Simulation summary

Task: estimate the DD-PBE0 on HSE06 geometries result for the lithium–phosphorus complex (Li_Ga–P_N) in wurtzite GaN (charge -1, spin 1/2, about C3v symmetry, nucleus: Ga with 4 N at 1.94 to 1.95 Å, 4.72 Å from the atom with the most spin, mean of 6 alike).
Answer: quadrupole coupling eQVzz/h of ⁶⁹Ga 1.89 MHz and net spin on the atom (in its Voronoi cell) 0.001 electrons

Task: estimate the HSE06 hybrid DFT result for the titanium–hydrogen complex (Ti_Ga–H_i) in monoclinic Ga2O3 (charge +1, spin 1/2, on the Ga site with 6 O at a mean 2.00 Å, about C1 symmetry, nucleus: Ga with 6 O at 1.93 to 2.09 Å, 3.04 Å from the atom with the most spin).
Answer: quadrupole coupling eQVzz/h of ⁶⁹Ga 9.04 MHz, field-gradient asymmetry η 0.43, net spin on the atom (in its Voronoi cell) 0.007 electrons, net s spin on the atom (in its PAW sphere) 0.006 electrons, net p spin on the atom (in its PAW sphere) 0.002 electrons and net d spin on the atom (in its PAW sphere) 0.001 electrons